First-principles data

When the band of the W-F stretch of F bonded to W (one mode per cell) at the reacting site after the step WF6 → WF5* + F* on Ru(0001), with a quarter layer of O in hcp hollows (2×2) (1.0 nm² cell) is calculated with DFT-PBEsol (remark: the product may have lower forms), the mean length of the stretching bonds is 1.875 Å.